compound; symmetry; case; method; remark; result
wurtzite AlN with In on 16.7% of the cation sites; -; stress-free, one quasi-random Al40In8N48 cell, uniform polarization reversal through the layered hexagonal structure; r2SCAN+rVV10; -; "volume per cation site (at the transition state) 21.10 Å³; c/a ratio (at the transition state) 1.290; calculated band gap (at the transition state) 2.7 eV"
CHCHC(C)O* + O* -> CCHC(C)O* + OH* on Mo (321); -; -; harmonic transition-state theory on r2SCAN+rVV10//rev-vdW-DF2; the same calculation in rev-vdW-DF2 missed its lab check on barriers; "log10 of the forward rate constant in s⁻¹ (200 °C, per site at unit coverages) 0.3; log10 of the forward rate constant in s⁻¹ (300 °C, per site at unit coverages) 2.6; log10 of the forward rate constant in s⁻¹ (400 °C, per site at unit coverages) 4.2; log10 of the backward rate constant in s⁻¹ (300 °C, per site at unit coverages) 6.2"
Al(CH3CH(CH2)CH3)3* + TiBr4* → Al(CH3CH(CH2)CH3)3Br* + TiBr3* on the Al-terminated Al3Ti(110) surface; -; -; harmonic transition-state theory on optB88-vdW//rev-vdW-DF2; "the same calculation in rev-vdW-DF2 missed its lab check on barriers; the program warned about an electronic state"; "log10 of the forward rate constant in s⁻¹ (200 °C, per site at unit coverages) 8.9; log10 of the forward rate constant in s⁻¹ (300 °C, per site at unit coverages) 9.7; log10 of the forward rate constant in s⁻¹ (400 °C, per site at unit coverages) 10.3; log10 of the backward rate constant in s⁻¹ (300 °C, per site at unit coverages) 9.0"
Si(110) slab with H atoms on the remaining surface sites; -; band of the Ge-H stretch of GeH bonded to two Ge and two Si (one mode per cell) at the reacting site after the step GeH3* → GeH* + H2(g) (at two bonded surface atoms (Ge-GeH3 and Ge-H)), 1.3 nm² per periodic cell; r2SCAN+rVV10; the product may have lower forms; "harmonic wavenumber 2036 cm-1; anharmonic wavenumber (Morse estimate) 1955 cm-1; harmonic wavenumber with D in place of H 1449 cm-1"
Ba2 P3 Pd1; P2_1/c; r2SCAN-optimized geometry with lattice parameters a < b < c; HSE06 + Boltzmann transport with a constant relaxation time; "the same calculation in r2SCAN missed its lab check on Hall coefficients for a constant mean free path; without dispersion, so weakly bound layers or chains may lie too far apart; a component's sign depends on the scattering that is assumed; so anisotropic that a polycrystal's value can lie far from the mean"; ordinary weak-field Hall coefficient at 295 K (negative if electron-like) (averaged over directions) 12.9 ×10⁻¹⁰ m³/C
B4 Re1 Y1; Pbam; r2SCAN-relaxed structure, c < a < b; r²SCAN; -; "product ρλ of resistivity and mean free path (constant mean free path, along a) 20.7 ×10⁻¹⁶ Ω m²; product ρλ of resistivity and mean free path (constant mean free path, along b) 40.8 ×10⁻¹⁶ Ω m²; product ρλ of resistivity and mean free path (constant mean free path, along c) 25.8 ×10⁻¹⁶ Ω m²; product ρλ of resistivity and mean free path (constant mean free path, from the conductivity's mean over directions) 26.9 ×10⁻¹⁶ Ω m²"
amorphous Al2O3 with 7.2 OH per nm²; -; "reaction O-H* + Mo(NtBu)2(NMe2)2 → O-Mo(NtBu)2(NMe2)* + HNMe2 (Mo(NtBu)2(NMe2)2 = bis(tert-butylimido)bis(dimethylamido)molybdenum) at a full inhibitor layer of (dimethylamino)trimethylsilane (bound by SiMe3(NMe2) + H* → SiC3H9* + C2H7N; 2.7 per nm²), less one molecule per cell,, 1.11 nm² cell, gas at 10 Pa"; transition-state theory on r2SCAN+rVV10; "not checked against measurements; from a constrained structure, not a true saddle; one patch of a glass that a learned potential made; the slab has a lower form; the true top may be higher; with estimated vibrations"; log10 of the reaction probability per collision (250 °C) -7.0
5-atom nickel cluster on an unsupported MoS2 monolayer with one out of 16 upper-layer S atoms missing; -; putative global minimum, unreacted with the surface; rev-vdW-DF2; "the same calculation in r2SCAN+rVV10 missed its lab check; rests on an intact structure that is metastable against reacting with the surface"; energy per atom relative to the bulk metal 1.08 eV
amorphous Ga-Zn mixed oxide with a molar Ga-to-Zn ratio of 1:5; -; "Zn atom (with a share of the trapped electrons; neighbours O at 1.96 and 2.01 Å; nearest metal Zn at 2.53 Å; 1.6 Å from the defect) at an O vacancy (charge 0; the missing O was bonded to 4 Zn; nearest metals Zn at 1.5 Å, Zn at 1.6 Å, Zn at 2.3 Å, Zn at 2.4 Å and Zn at 3.6 Å)"; r²SCAN; "such values missed their lab check; a learned potential made the glass"; "quadrupole coupling C_Q of ⁶⁷Zn 40.0 MHz; field-gradient asymmetry η 0.67"
an O vacancy in amorphous In-Ga-Zn oxide (In:Ga:Zn = 1:2:1); -; 171-atom sample no. 6; HSE06 (relaxed in HSE06) + transition-state theory with r2SCAN prefactors; "a learned potential made the glass; not checked against measurements"; "activation energy of the defect's diffusivity (charge +2, 100 to 400 °C) 1.32 eV; log10 of the diffusivity's Arrhenius prefactor in cm²/s (charge +2, 100 to 400 °C) -1.4"
AlSb; F-43m; slip by 1/2[1-10] on (111), in the shuffle set, with 2×10²⁰ free electrons per cm³; LDA on r2SCAN geometries; not checked against measurements; unstable stacking fault energy (also relaxed sideways) 703 mJ/m²
an SnS-type monolayer of SnSe; -; at +4% strain along the armchair axis with the other axis held, relaxed from a polar start; HSE06 on r2SCAN+rVV10 geometries; not checked against measurements; calculated band gap 1.8 eV
SH⁺ + Si(SH) + 2e⁻ fragmentation channel of gas-phase Si(SH)2 under electron impact; -; -; CCSD(T)//ωB97X-D3(BJ); not checked against measurements; thermochemical threshold energy at 0 K 13.86 eV
wurtzite AlN with Ca on 33.3% of the cation sites and Ta on 16.7% of the cation sites; -; stress-free, one quasi-random Al24Ca16Ta8N48 cell; HSE06; -; longitudinal sound speed along c at open circuit 6.03 km/s
N-doped GaAs (F-43m, 3.4×10²⁰ cm⁻³, 1.56% of As sites substituted); -; neutral dopants on a regular lattice, r2SCAN cell of the dopant-free crystal, SOC off; LAK on r2SCAN geometries; "not checked against measurements; the conduction band edge is ill-defined"; "shift on doping of the lowest level into which the conduction band edge splits -0.538 eV; spectral weight of the lowest level into which the conduction band edge splits 39 %; shift on doping of the second-lowest level into which the conduction band edge splits 0.153 eV; spectral weight of the second-lowest level into which the conduction band edge splits 51 %"
transition state in the aqueous oxidation of the Si-Ge bond of SiH2(GeH3)-GeH3 (a cluster model of SiGe) by H2O2 with HF; -; "3 further explicit waters, etchant at 1 mol/L, its parts already together, one-step oxidation; at this point: Si-O forms, Ge-O forms, Si-Ge breaks, O-O breaks and 4 H transfers"; B3LYP-D4/C-PCM; -; "Si-Ge distance (bond to the leaving group) 2.500 Å; magnitude of the imaginary frequency 530 cm-1; Si-O distance (forming bond) 1.794 Å; angle between the forming bond and the bond to the leaving group 73 degrees"
m-hafnium dioxide; -; -; rev-vdW-DF2; not checked against measurements; harmonic enthalpy of formation at 298 K (from solid Hf and O2 gas at 1 bar) -3.648 eV/atom
freestanding (011)-oriented Hf0.5Zr0.5O2 thin film 8 cation layers thick, cut from the ferroelectric orthorhombic Pca2_1 phase; -; polar axis c, Hf and Zr in alternate planes, with 1 × (3 O replaced by 2 N) on each face per 37 Å² cell; r2SCAN+rVV10; not checked against measurements; spacing between cation layers 7 and 8 (counted from the polarization's positive face) 1.633 Å
bare wurtzite ZnO(10-10); -; -; HSE06+D3(BJ)//r2SCAN+rVV10; a thin slab's edges, which may be those of its other face; "valence band maximum relative to the vacuum level -6.70 eV; conduction band minimum relative to the vacuum level -4.17 eV"
wurtzite AlN with 33.3% Gd on the cation sublattice; -; zero stress, single Al32Gd16N48 SQS, lowest-energy unconstrained switching path found, 48 f.u. reversed; LDA; not checked against measurements; switching barrier 29.6 meV per formula unit
gas-phase dissociative ionization e⁻ + BEt → B⁺ + C2H5 + 2 e⁻; -; -; B2GP-PLYP-D3(BJ)//ωB97X-D3(BJ); not checked against measurements; thermochemical threshold energy at 0 K 12.10 eV
platinum monosilicide (PtSi); Pnma; atomic site-swapping disorder, LRO parameter 0.50, ordered = 1, random = 0; LDA on PBEsol geometries; "the perfect host distorts too; the lattice partly rebuilt itself on relaxing; a cell changed shape, which a film might not allow; not fully relaxed"; "density of states at the Fermi level 0.31 states/(eV atom); energy above the perfect crystal 0.247 eV/atom"
CH3C(CH3)NCCH2 adsorbed on Ni/Si-terminated NiSi(111); -; -; rev-vdW-DF2; -; "net Bader charge on the adsorbate -1.96 e; work function change on adsorption (one adsorbate per 1.16 nm²) -0.65 eV; highest harmonic wavenumber of the adsorbate 3090 cm-1"
InGaZnO4; P2/m; Si on Ga's site next to a vacancy of O, Ga and Zn ordered in rows, charge +1, on the O site with 2 Ga at 1.88 to 2.15 Å and 2 Zn at 1.97 Å; r²SCAN; such values missed their lab check; "initial-state O 1s binding-energy shift from the perfect crystal (one atom 1.7 Å from the defect's centre, the lower in value of 2 sorts there) 0.67 eV; initial-state O 1s binding-energy shift from the perfect crystal (one atom 1.7 Å from the defect's centre, the higher in value of 2 sorts there) 0.96 eV; initial-state O 1s binding-energy shift from the perfect crystal (one atom 1.8 Å from the defect's centre) 0.96 eV; initial-state O 1s binding-energy shift from the perfect crystal (one atom 2.9 Å from the defect's centre) 0.87 eV; initial-state O 1s binding-energy shift from the perfect crystal (one atom 3.3 Å from the defect's centre) 0.32 eV; initial-state O 1s binding-energy shift from the perfect crystal (one atom 3.4 Å from the defect's centre, the lower in value of 2 sorts there) 0.32 eV"
In,Ta-codoped polar orthorhombic HfO2 (Pca2₁) with 3.12% In and 3.12% Ta on the cation sites; -; stress-free, single Hf30InTaO64 special quasirandom structure, collective polarization reversal through the nonpolar tetragonal intermediate; r²SCAN; "the same calculation in r2SCAN+rVV10 missed its lab check; real films switch at far lower fields"; "intrinsic coercive field from the path's steepest slope (forward) 20.1 MV/cm; intrinsic coercive field from the path's steepest slope (backward) 19.3 MV/cm"
metallic rhodium (Rh); Fm-3m; constant hydrostatic P = 8 GPa, tension ∥ [111], other σij relaxed, σ and ε referenced to the state under P alone; PBEsol; past the first instability in r2SCAN; "true tensile stress (at 25% tensile strain) 49.6 GPa; true tensile stress (at 27.5% tensile strain) 48.6 GPa"
bare Cu(111); -; "reaction HfCp(NMe2)3 → C11H22HfN3* + H* (by C-H scission; HfCp(NMe2)3 = (cyclopentadienyl)tris(dimethylamido)hafnium) at a full inhibitor layer of aniline (bound by aniline → C6H6N* + ½ H2; 5.4 per nm²), less one molecule per cell,, 1.48 nm² cell"; rev-vdW-DF2//r2SCAN+rVV10; "not checked against measurements; an unconfirmed saddle"; "transition-state energy (relative to the separated reactants) 1.97 eV; activation barrier (from the adsorbed state) 2.53 eV; shift of the transition-state energy by the inhibitor (inhibited less uninhibited surface, each at its best site) 2.31 eV"
slab of Ge(111) whose top-layer atoms are each capped with one H; -; "etch step (*Ge)2GeF2 + HF(g) + NH3(g) → (*Ge)GeF3 + *GeH + NH3(g) (HF breaking the Ge-Ge back bond, with NH3 as the proton's relay; once the site has reacted with 1 HF), A_cell = 1.25 nm²"; transition-state theory on HSE06-D3(BJ)//r2SCAN+rVV10 with a ωB97M-V cluster correction; r2SCAN+rVV10 missed its lab check on barriers; "log10 of the rate constant of crossing the barrier in s⁻¹ (from the adsorbed state, 25 °C) -12.6; log10 of the rate constant of crossing the barrier in s⁻¹ (from the adsorbed state, 250 °C) -2.2; log10 of the rate constant of crossing the barrier in s⁻¹ (from the adsorbed state, 600 °C) 3.4"
tantalum(III) nitride (TaN); P-6m2; freestanding 0.51 nm (10-10) film, 4-atomic-layer slab, asymmetrically terminated, topmost layer Ta, 300 K, J ∥ [0001]; r²SCAN; "not checked against measurements; a lower magnetic state may have been missed"; "ballistic conductance per width 4.30 G₀/nm; ballistic conductance per cross-sectional area 0.654 ×10¹⁵ S/m²; ratio to the bulk's ballistic conductance per area 27.7; ratio to the bulk's conductivity (at the same constant relaxation time) 37.4"
gas-phase dissociative ionization e⁻ + SiMe(OMe)3 → Si(OMe)3 + CH3⁺ + 2 e⁻; -; -; B2GP-PLYP-D3(BJ)//ωB97X-D3(BJ); not checked against measurements; thermochemical threshold energy at 0 K 13.83 eV
S_Si at the (112)[1-10] STGB in C11b MoSi2; -; solute coverage of 2.44 nm⁻²; LAK + Landauer transport; "the same calculation in r2SCAN missed its lab check on pure metals' clean boundaries; the functionals differ widely on the added resistance; may not be converged; sensitive to the cell, as the crystal has few channels"; "specific resistance added to the clean boundary's 0.7 fΩ m²; specific resistance 17.1 fΩ m²; mean electron reflection probability 66.5 %; Landauer conductance per area 0.03895 ×10¹⁵ S/m²"
amorphous In-Ga-Zn-O (In:Ga:Zn = 4:2:3); -; "Ga atom (bonded to 5 O; to 4 O without the defect; 2.49 Å from the defect) at interstitial H (charge -1; as a hydroxyl; nearest metals Ga at 2.2 Å, Zn at 2.2 Å, Ga at 2.5 Å, Zn at 2.6 Å and In at 3.1 Å)"; LAK on r2SCAN geometries; "such values missed their lab check; a learned potential made the glass; metals trap two of the electrons, and in HSE06 such forms are almost never as stable as charge +1; includes a lasting rearrangement of the glass"; quadrupole coupling C_Q of ⁷¹Ga -7.7 MHz